Simulation summary

At the PBEsol level, a neutral missing Ni atom (Va_Ni) (site 2 of 3) in Ni3V13 [P4/mmm, tetragonal] (32-atom simulation cell, Ni-rich chemical potentials) shows a formation energy of 2.33 eV.
According to PBEsol, a neutral missing N atom (VN) (next to 6 Hf) in ordered Hf0.5Zr0.5N [P-3m1, trigonal] (32-atom supercell) has a mean outward shift of the defect site's first shell of neighbours of 0.035 Å and a largest shift of a host atom of 0.069 Å.
At the PBE level, L12 GaFe3 (111) (t_film = 4.2 Å) shows a work function of 4.61 eV.
At the revPBE level, HfO2 (100) [P4_2/nmc, tetragonal] (t_film = 9.0 Å) (remark: doubtful: it includes the strain energy of another functional's geometry) shows a surface energy of 1.35 J/m2.
At the HSE06@PBE level, ordered Ga0.5Al0.5N [P3m1, trigonal] shows a computed smallest direct gap of 4.197 eV.
According to LDA, a (010)-cut slab of FeCo (~10 Å thick ({110} of the parent cubic lattice), outermost Fe replaced by Ti) has a net magnetic moment of 1.23 μB/atom.
According to PET-OMAD-S (machine-learned potential), TaTiHfN3 (11-20) [P3m1, trigonal] (t_film = 9.2 Å) has a surface energy of 2.52 J/m2.
At the SevenNet-0+D3(BJ) (machine-learned potential) level, Sn3S2Se4 [Cm, monoclinic] (remark: without LO-TO splitting) shows a highest zone-center phonon frequency of 261 cm-1.
At the PET-OMat-S (machine-learned potential) level, a neutral Si vacancy in NbSi2 [P3212] (27-atom cell, Nb-rich) shows a formation energy of 1.36 eV.
At the revPBE level, the (110) surface of MgO [Fm-3m] (17.9 Å film) (remark: doubtful: it includes the strain energy of another functional's geometry) shows a surface energy of 2.00 J/m2. Measurements on MgO (Fm-3m) find a mean surface energy of 1.2 J/m² (approximate experimental value).
According to TPSS, D023 Al3Zr [I4/mmm, tetragonal] has a density of states within about 0.4 eV of the Fermi level of 0.271 states/eV per atom.
At the PBE level, a neutral missing I atom (VI) in ordered LiCl0.5I0.5 [R-3m, rhombohedral] (supercell size: 28 atoms, reference: pure elements) shows a formation energy of 3.17 eV.